Formula & Space group & Case & Theory & Remark & Result \\
\hline
La9AlSn2 & P4/mmm & arsenic on the tin site, substitution level 1/4 & r2SCAN meta-GGA & - & lattice parameter a 4.991 Å; lattice parameter c 15.00 Å; mean dopant-site bond length (CN = 12) 3.474 Å; relative change in volume per atom -2.048 % \\
Pb7SnS4Se4 & P2/m & neutral selenium antisite on the sulfur site (site 2 of 3), 32-site supercell & r2SCAN meta-GGA & - & mean outward relaxation of the nearest neighbours around the defect 0.054 Å; largest atomic shift in the host crystal 0.057 Å \\
ThNiAl & P-62m & (10-10) surface, film thickness 12.0 Å & HSE06 hybrid DFT & doubtful: it includes the strain energy of another functional's geometry & γ_surf 1.60 J/m^2 \\
BaMgS2O8 & R-3 & tellurium on the sulfur site, substitution level 1/8 & SevenNet-l3i5 (machine-learned potential) & - & energy of substitution 3.62 eV \\
Au4Ag3Sn2 & C2/m & (100) surface, 17.5 Å film & HSE06 hybrid DFT & doubtful: it includes the strain energy of another functional's geometry & γ_surf 0.68 J/m^2 \\
Co6Cu & C2/m & (001) surface, film thickness 7.3 Å & HSE06 hybrid DFT & - & total magnetic moment per atom 1.71 μ_B/atom \\
PuIr2 & Fd-3m & - & r2SCAN meta-GGA & - & density of states N(E) averaged over approximately EF ± 0.4 eV 1.564 states/eV per atom; spin polarization around the Fermi energy 68.81 %; largest atomic spin magnetic moment 5.024 Bohr magnetons \\
Co2B2O5 & P-1 & Cr substituting for Co (site 2 of 2), 1 in 8 & N12 & - & net spin magnetization integrated over the cell 23 Bohr magnetons; largest atomic spin magnetic moment 2.738 Bohr magnetons \\
BaCoSi & P4/nmm & - & r2SCAN meta-GGA & - & lattice parameter a 3.930 Å; lattice parameter c 10.08 Å; theoretical density 4.785 g/cm3; mean nearest-neighbour distance 2.602 Å; minimum distance between any two atoms 2.249 Å \\
CuAg3Cd2I8 & C2 & - & GGA-PBEsol & - & ΔHf -0.52 eV per atom \\
monoclinic manganese metagermanate & - & (001) surface, film thickness 5.2 Å & GGA-PBEsol & not the ground state & total magnetic moment per atom 1.00 μ_B/atom \\
SrCa2Al & P4/mmm & - & vdW-DF3-opt2 & doubtful: it includes the strain energy of another functional's geometry & ΔHf -0.10 eV per atom \\
SrRuP2O8 & C2/m & germanium on the phosphorus site, substitution level 1/6 & r2SCAN+D3(BJ)-ATM & - & calculated largest energy gap near the Fermi level 0.753 eV; calculated gap between the highest occupied and lowest unoccupied levels 0.000 eV \\
Pd2AgZn & Fm-3m & neutral palladium antisite on the silver site, 32-site supercell & r2SCAN+SOC & - & density of states N(E) averaged over approximately EF ± 0.4 eV 0.237 states/eV per atom \\
SrAgIn2 & Cmcm & neutral vacant silver site, 32 atoms per supercell, pure elements as reference & DFT-LDA & doubtful: it includes the strain energy of another functional's geometry & defect formation energy 1.12 eV \\
HfCoSi2 & Cmcm & - & GGA-PBEsol & - & calculated E_gap 0.00 eV \\
VMo2 & - & (010)-oriented film, approx. thickness: 11 Å, orientation: {110} (parent cubic basis) & GGA-PBEsol & - & lattice parameter a 2.686 Å; lattice constant b 7.465 Å; mean nearest-neighbour distance 2.581 Å; thickness d from the bottommost to the topmost atom 8.619 Å \\
SrCaIrAuIn4 & P1 & - & HSE06 hybrid DFT & - & mean atomic volume 24.1 A^3/atom \\
ordered Ta0.5Nb0.5Co2 & P-6m2 & neutral vacant cobalt site (site 3 of 3), 36-site supercell & r2SCAN+rVV10 & - & density of states N(E) averaged over approximately EF ± 0.4 eV 1.173 states/eV per atom; spin polarization around the Fermi energy -13.35 %; net spin magnetization integrated over the cell 39.95 Bohr magnetons; largest atomic spin magnetic moment 1.751 Bohr magnetons \\
dithallium triselenide (Tl2Se3) & C2/c & - & HSE06 hybrid DFT & - & calculated E_gap 1.13 eV \\
Ir6Zn5Ge & Cmmm & (010) surface, 19.1 Å film & DFT-LDA & - & density of states N(E) averaged over approximately EF ± 0.2 eV 0.529 states/eV per atom \\
MgGaAs & C2 & - & HSE06 hybrid DFT & - & calculated E_gap 0.47 eV \\
Co4PtNi3 & Pmma & neutral vacant cobalt site (site 2 of 2), 32 atoms per supercell, pure elements as reference & MACE-MPA-0 (machine-learned potential) & - & defect formation energy 1.38 eV \\
MgZrGa2 & P4/mmm & neutral vacant gallium site, 32 atoms per supercell, pure elements as reference & MACE-MPA-0 (machine-learned potential) & - & defect formation energy 1.65 eV \\
YbCo2 & Fd-3m & - & BEEF-vdW & 4f moments left out & density of states N(E) averaged over approximately EF ± 0.4 eV 1.168 states/eV per atom; spin polarization around the Fermi energy -68.29 %; largest atomic spin magnetic moment 1.450 Bohr magnetons \\
Tl2O2ClBr & Pmm2 & - & rVV10 & without LO-TO splitting & ω_max(Γ) 516 1/cm \\
Ca2PbBr6 & P-31m & (10-11) surface, film thickness 9.0 Å & HSE06 hybrid DFT & - & calculated E_gap 4.56 eV \\
Sc2BiSe & R3m & - & DFT-LDA & - & density of states N(E) averaged over approximately EF ± 0.4 eV 0.617 states/eV per atom \\
HfTi3Cr2Ir2 & I4mm & - & optPBE-vdW & - & mean atomic volume 15.1 A^3/atom \\
lead hafnium oxide (PbHfO3) & R-3c & - & ωB97X & doubtful: the step to a band edge, which was taken from another method's bands, may not hold here & threshold energy for strong absorption (10 per micrometer) 8.687 eV; reflectivity at 589 nm 10.50 %; n at 589 nm 1.959; n at 193 nm 2.177 \\
YSc4InN6 & Pm & neutral vacant nitrogen site (next to 1 In and 5 Sc), 24 atoms per supercell, pure elements as reference & SevenNet-0 (machine-learned potential) & - & defect formation energy 3.33 eV \\
RbBi2Br7 & P-1 & (010) surface, film thickness 9.1 Å & HSE06 hybrid DFT & - & calculated lowest direct band-gap energy E_dir 3.790 eV \\